Formula & Symmetry & Method & Result \\
\hline
TlAgHg2Cl6 & C2/c & r2SCAN+rVV10 & average QTAIM charge of Tl 0.78 e; average QTAIM charge of Ag 0.60 e; average QTAIM charge of Hg 0.90 e; average QTAIM charge of Cl -0.53 e \\
Rb$_{8}$OBr$_{3}$Cl$_{3}$ & R-3m & r2SCAN+rVV10 & average QTAIM charge of Rb 0.82 e; average QTAIM charge of O -1.50 e; average QTAIM charge of Br -0.84 e; average QTAIM charge of Cl -0.86 e \\
Sc2Ni9Al & P4/mmm & r2SCAN & average QTAIM charge of Sc 1.50 e; average QTAIM charge of Ni -0.56 e; average QTAIM charge of Al 2.00 e \\
Y$_{2}$AuSi & P2$_{1}$/m & r2SCAN & average QTAIM charge of Y 1.71 e; average QTAIM charge of Au -1.85 e; average QTAIM charge of Si -1.57 e \\
YBi2TaO8 & Cmmm & r2SCAN & average QTAIM charge of Y 2.29 e; average QTAIM charge of Bi 2.28 e; average QTAIM charge of Ta 3.02 e; average QTAIM charge of O -1.23 e \\
C$_{16}$H$_{18}$CuO$_{10}$ & P-1 & r2SCAN+rVV10 & average QTAIM charge of Cu 1.24 e; average QTAIM charge of H 0.34 e; average QTAIM charge of C 0.31 e; average QTAIM charge of O -1.24 e \\
CsMgZnCl5 & C2/c & r2SCAN+rVV10 & average QTAIM charge of Cs 0.87 e; average QTAIM charge of Mg 1.75 e; average QTAIM charge of Zn 1.19 e; average QTAIM charge of Cl -0.76 e \\
C$_{8}$H$_{12}$Cl$_{4}$FeN$_{6}$ & P-1 & r2SCAN+rVV10 & average QTAIM charge of Fe 1.48 e; average QTAIM charge of C 0.68 e; average QTAIM charge of N -1.32 e; average QTAIM charge of H 0.33 e; average QTAIM charge of Cl -0.73 e \\
Ti6Ni5Zn & C2/m & r2SCAN & average QTAIM charge of Ti 1.25 e; average QTAIM charge of Ni -1.34 e; average QTAIM charge of Zn -0.83 e \\
Y$_{2}$MnGe$_{3}$ & Pmm2 & r2SCAN & average QTAIM charge of Y 1.65 e; average QTAIM charge of Mn -0.11 e; average QTAIM charge of Ge -1.06 e \\
Sr$_{2}$MnRh$_{3}$Sb$_{4}$ & P-4m2 & r2SCAN & average QTAIM charge of Sr 1.41 e; average QTAIM charge of Mn 0.61 e; average QTAIM charge of Rh -0.84 e; average QTAIM charge of Sb -0.23 e \\
Tl$_{3}$ZrBr$_{7}$ & Cm & r2SCAN+rVV10 & average QTAIM charge of Tl 0.70 e; average QTAIM charge of Zr 2.27 e; average QTAIM charge of Br -0.63 e \\
Rb$_{2}$CdP$_{2}$O$_{7}$ & P2$_{1}$/c & r2SCAN & average QTAIM charge of Rb 0.90 e; average QTAIM charge of Cd 1.41 e; average QTAIM charge of P 3.85 e; average QTAIM charge of O -1.56 e \\
Mn$_{3}$FeNb$_{8}$O$_{24}$ & P2 & r2SCAN+U & average QTAIM charge of Mn 1.63 e; average QTAIM charge of Fe 1.57 e; average QTAIM charge of Nb 2.84 e; average QTAIM charge of O -1.22 e \\
Ca$_{3}$Au$_{4}$Sb$_{2}$ & C2/m & r2SCAN & average QTAIM charge of Ca 1.47 e; average QTAIM charge of Au -0.83 e; average QTAIM charge of Sb -0.54 e \\
Ca$_{2}$FeSn$_{2}$ & C2/m & r2SCAN & average QTAIM charge of Ca 1.36 e; average QTAIM charge of Fe -0.15 e; average QTAIM charge of Sn -1.29 e \\
SrPt3Zn2 & P6/mmm & r2SCAN & average QTAIM charge of Sr 1.45 e; average QTAIM charge of Pt -0.79 e; average QTAIM charge of Zn 0.45 e \\
YZrIrO$_{6}$ & P-31c & r2SCAN & average QTAIM charge of Y 2.33 e; average QTAIM charge of Zr 2.66 e; average QTAIM charge of Ir 2.04 e; average QTAIM charge of O -1.17 e \\
Ti$_{2}$Nb$_{3}$Ge$_{3}$ & Cmcm & r2SCAN & average QTAIM charge of Ti 1.12 e; average QTAIM charge of Nb 0.68 e; average QTAIM charge of Ge -1.42 e \\
C17H17FO2 & P-1 & r2SCAN+rVV10 & average QTAIM charge of C 0.13 e; average QTAIM charge of H 0.05 e; average QTAIM charge of O -1.20 e; average QTAIM charge of F -0.70 e \\
NbMo2 & Fmmm & r2SCAN & average QTAIM charge of Nb 0.38 e; average QTAIM charge of Mo -0.19 e \\
KCaHoBr$_{6}$ & P-31c & r2SCAN+rVV10 & average QTAIM charge of K 0.86 e; average QTAIM charge of Ca 1.56 e; average QTAIM charge of Ho 2.04 e; average QTAIM charge of Br -0.74 e \\
LaCo2SnSb & P4/nmm & r2SCAN & average QTAIM charge of La 1.52 e; average QTAIM charge of Co -0.43 e; average QTAIM charge of Sn -0.11 e; average QTAIM charge of Sb -0.56 e \\
Cs2AuHgCl & P4/nmm & r2SCAN+rVV10 & average QTAIM charge of Cs 0.79 e; average QTAIM charge of Au -0.72 e; average QTAIM charge of Hg -0.01 e; average QTAIM charge of Cl -0.85 e \\